Simulation summary

Within r2SCAN meta-GGA, Cu4Ti3 (I4/mmm, No. 139) is found to have an optical dielectric constant (real part, 633 nm) of 3.6 and an ε″(633 nm) of 25.
AgPdMgLa (R3m, No. 160) was studied in r2SCAN meta-GGA, where its optical dielectric constant (real part, 633 nm) equals -5.8 and its ε″(633 nm) equals 10.
Within r2SCAN meta-GGA, AgLaBaSi3 (Fmmm, No. 69) is found to have an optical dielectric constant (real part, 633 nm) of 12 and an ε″(633 nm) of 14.
Within r2SCAN meta-GGA, ScCoAl (P-62m) is found to have an optical dielectric constant (real part, 633 nm) of 5.6 and an ε″(633 nm) of 23.
Within r2SCAN+rVV10, Y4P3 (R-3m, No. 166) is found to have an optical dielectric constant (real part, 633 nm) of 1.2 and an ε″(633 nm) of 6.1.
AgPd5Y2 (I4/mmm, No. 139) was studied in r2SCAN meta-GGA, where its optical dielectric constant (real part, 633 nm) equals 13 and its ε″(633 nm) equals 25.
Li2AgZnF8 (Cmmm) was studied in r2SCAN meta-GGA, where its optical dielectric constant (real part, 633 nm) equals 2.9 and its ε″(633 nm) equals 3.1.
GaMn (I4/mmm, No. 139) was studied in r2SCAN meta-GGA, where its optical dielectric constant (real part, 633 nm) equals -1.3 and its ε″(633 nm) equals 24.
Within r2SCAN meta-GGA, Sc6PSe3S2 (C2/m, No. 12) is found to have an optical dielectric constant (real part, 633 nm) of -2.9 and an ε″(633 nm) of 5.2.
Within r2SCAN+rVV10, Bi2RhY (P4/nmm, No. 129) is found to have an optical dielectric constant (real part, 633 nm) of -5.9 and an ε″(633 nm) of 13.
Within r2SCAN meta-GGA, Sr3Ge4Si2 (C2/m, No. 12) is found to have an optical dielectric constant (real part, 633 nm) of -1.2 and an ε″(633 nm) of 10.
Within r2SCAN meta-GGA, AuCu2Y6 (Immm, No. 71) is found to have an optical dielectric constant (real part, 633 nm) of -6.8 and an ε″(633 nm) of 17.